Calculated properties

| crystal | case | method | remark | result |
|---|---|---|---|---|
| O vacancy with added H near the amorphous ZrO2/amorphous Al2O3 interface | 1.8 Å into the amorphous ZrO2 from interface 1 | r2SCAN | one site in one model; not checked against measurements | binding energy (positive if bound) relative to a free H atom (charge +1 before and after) 3.34 eV; binding energy (positive if bound) relative to a free H atom (Fermi level at the CBM of amorphous ZrO2) 3.13 eV |
| F on N's site with added H near the interface of Al2O3 on GaN(0001) | 0.4 Å into the GaN from interface 1, the Ga face, (0001), of GaN against Al2O3 | r2SCAN | one site in one model; includes a wider rearrangement of the stack; not checked against measurements | binding energy (positive if bound) relative to a free H atom (charge 0 before and after) 1.35 eV; binding energy (positive if bound) relative to a free H atom (charge -1 before and after) 2.34 eV; binding energy (positive if bound) relative to a free H atom (Fermi level at the CBM of GaN) 1.85 eV |
| SiO2 on Si0.75Ge0.25(001) pseudomorphic to Si | Si dangling bond (backed by two Si and one Ge, a centre of the Pb family) with added H near the interface, 0.9 Å into the Si0.75Ge0.25 from interface 1 | r2SCAN | one site in one model; a lower structure may be missing; the same calculation in HSE06 missed its lab check | binding energy (positive if bound) relative to a free H atom (charge 0 before and after) 3.44 eV; binding energy (positive if bound) relative to a free H atom (Fermi level at the VBM of Si0.75Ge0.25) 3.44 eV; binding energy (positive if bound) relative to a free H atom (Fermi level at mid-gap of Si0.75Ge0.25) 3.44 eV; binding energy (positive if bound) relative to a free H atom (Fermi level at the CBM of Si0.75Ge0.25) 3.21 eV |
| Si vacancy containing added H near the interface of Si4O5N2 with the (001) face of Si | 1.0 Å into the Si from interface 1 | r2SCAN | one site in one model; a nearby site is lower; a lower state of another sort isn't counted; the defect moves or rebonds away from this site; not checked against measurements | binding energy (positive if bound) relative to a free H atom (charge -1 before and after) 3.47 eV |
| Se occupying a lattice site of Si with additional H near the interface between a film of SiO2 and its Si(001) substrate | 3.7 Å into the Si from interface 1 | HSE06 | one site in one model; not checked against measurements | binding energy (positive if bound) relative to a free H atom (charge +1 before and after) 2.67 eV; binding energy (positive if bound) relative to a free H atom (charge 0 before and after) 2.42 eV; binding energy (positive if bound) relative to a free H atom (Fermi level at the VBM of Si) 2.33 eV; binding energy (positive if bound) relative to a free H atom (Fermi level at mid-gap of Si) 2.67 eV; binding energy (positive if bound) relative to a free H atom (Fermi level at the CBM of Si) 2.48 eV |
| near-interface V_O–H defect in the m-HfO2(001)/a-SiO2 stack | 0.5 Å into the monoclinic HfO2 from interface 2 | HISS | one site in one model; not checked against measurements | binding energy (positive if bound) relative to a free H atom (charge 0 before and after) 2.29 eV; binding energy (positive if bound) relative to a free H atom (charge -1 before and after) 3.51 eV; binding energy (positive if bound) relative to a free H atom (Fermi level at the CBM of monoclinic HfO2) 3.49 eV |
| P on Si's site with added H near the interface of nitrided SiO2 on the polar faces of 4H-SiC | 3.3 Å into the 4H-SiC from interface 1, the Si face, (0001), of 4H-SiC against nitrided SiO2 | r2SCAN | one site in one model; not checked against measurements | binding energy (positive if bound) relative to a free H atom (charge +1 before and after) 0.89 eV |
| gallium dangling bond back-bonded to three N atoms with an H atom added, near the interface of SiO2 on the polar faces of Al0.25Ga0.75N | 0.6 Å into the Al0.25Ga0.75N from interface 1, the metal face, (0001), of Al0.25Ga0.75N against SiO2 | HISS | one site in one model; a lower structure may be missing; a form with H as a separate proton is probably lower; not checked against measurements | binding energy (positive if bound) relative to a free H atom (charge 0 before and after) 3.46 eV; binding energy (positive if bound) relative to a free H atom (Fermi level at the VBM of Al0.25Ga0.75N) -0.12 eV |
| O on N's site with added H near the interface of Al2SiO5 on GaN(0001) | 4.1 Å into the GaN from interface 1, the Ga face, (0001), of GaN against Al2SiO5 | HISS | one site in one model; not checked against measurements | binding energy (positive if bound) relative to a free H atom (charge +1 before and after) -0.44 eV; binding energy (positive if bound) relative to a free H atom (Fermi level at the CBM of GaN) 1.93 eV |
| an O vacancy with added H near the interface of amorphous SiO2 on monolayer MoS2 | 1.8 Å into the amorphous SiO2 from interface 1 | HSE06+D3(BJ) | one site in one model; not checked against measurements | binding energy (positive if bound) relative to a free H atom (Fermi level at mid-gap of monolayer MoS2) 2.68 eV |
| O-site C with added H close to the a-SiO2/a-InGaZnO4 interface | 1.7 Å into the amorphous InGaZnO4 from interface 1 | r2SCAN | one site in one model; the passivant doesn't stay bonded at the defect; its depth differs with its charge; not checked against measurements | binding energy (positive if bound) relative to a free H atom (charge 0 before and after) 3.62 eV |
| H added to a regular Si-Si bond near the interface of SiO2 on unstrained Si0.5Ge0.5(001) | 0.7 Å into the Si0.5Ge0.5 from interface 2 | HSE06 | one site in one model; not checked against measurements | binding energy (positive if bound) relative to a free H atom (charge 0 before and after) 1.15 eV; binding energy (positive if bound) relative to a free H atom (Fermi level at the VBM of Si0.5Ge0.5) 1.70 eV; binding energy (positive if bound) relative to a free H atom (Fermi level at mid-gap of Si0.5Ge0.5) 1.24 eV |
| V_N–H pair near the SiO2/GaN heterointerface on the polar faces | 3.9 Å into the GaN from interface 1, the Ga face, (0001), of GaN against SiO2 | HSE06 | one site in one model; the passivant doesn't stay bonded at the defect; not checked against measurements | binding energy (positive if bound) relative to a free H atom (charge +2 before and after) 3.31 eV; binding energy (positive if bound) relative to a free H atom (Fermi level at the VBM of GaN) 2.75 eV; binding energy (positive if bound) relative to a free H atom (Fermi level at mid-gap of GaN) 2.18 eV |
| Al on Ga's site with added H near the interface of amorphous SiO2 on β-Ga2O3(-201) | 2.5 Å into the β-Ga2O3 from interface 1 | r2SCAN | one site in one model; includes a wider rearrangement of the stack; not checked against measurements | binding energy (positive if bound) relative to a free H atom (Fermi level at the VBM of β-Ga2O3) 4.34 eV |
| O-site C with added H close to the a-Al2O3/a-InGaZnO4 interface | 3.5 Å into the amorphous InGaZnO4 from interface 2 | HISS | one site in one model; a nearby site is lower; a lower state of another sort isn't counted; includes a wider rearrangement of the stack; an unsure charge correction; not checked against measurements | binding energy (positive if bound) relative to a free H atom (charge +4 before and after) 0.97 eV; binding energy (positive if bound) relative to a free H atom (Fermi level at the CBM of amorphous InGaZnO4) 3.82 eV |
| C on Ga's site with added H near the interface of Si3N4 on the polar faces of GaN | 3.7 Å into the GaN from interface 1, the Ga face, (0001), of GaN against Si3N4 | HISS | one site in one model; the passivant doesn't stay bonded at the defect; not checked against measurements | binding energy (positive if bound) relative to a free H atom (charge +2 before and after) 4.39 eV; binding energy (positive if bound) relative to a free H atom (charge +1 before and after) 3.08 eV; binding energy (positive if bound) relative to a free H atom (Fermi level at the VBM of GaN) 4.39 eV; binding energy (positive if bound) relative to a free H atom (Fermi level at mid-gap of GaN) 3.58 eV |
| an O vacancy with added H near the interface of amorphous Al2O3 on ZnO(11-20) | 0.5 Å into the amorphous Al2O3 from interface 1 | HISS | one site in one model; a lower structure may be missing; not checked against measurements | binding energy (positive if bound) relative to a free H atom (Fermi level at the CBM of ZnO) 2.62 eV |
| B on Si's site with added H near the interface of pseudomorphic Si0.75Ge0.25 on Si(001) | 3.4 Å into the Si from interface 1 | r2SCAN | one site in one model; the passivant doesn't stay bonded at the defect; not checked against measurements | binding energy (positive if bound) relative to a free H atom (charge -1 before and after) 0.47 eV |
| O-site N with added H close to the a-HfO2/a-In2O3 interface | 5.5 Å into the amorphous In2O3 from interface 1 | HISS | one site in one model; includes a wider rearrangement of the stack; an unsure charge correction; the passivant doesn't stay bonded at the defect; not checked against measurements | binding energy (positive if bound) relative to a free H atom (charge +4 before and after) 2.22 eV; binding energy (positive if bound) relative to a free H atom (Fermi level at the VBM of amorphous In2O3) 6.54 eV; binding energy (positive if bound) relative to a free H atom (Fermi level at mid-gap of amorphous In2O3) 5.06 eV; binding energy (positive if bound) relative to a free H atom (Fermi level at the CBM of amorphous In2O3) 3.58 eV |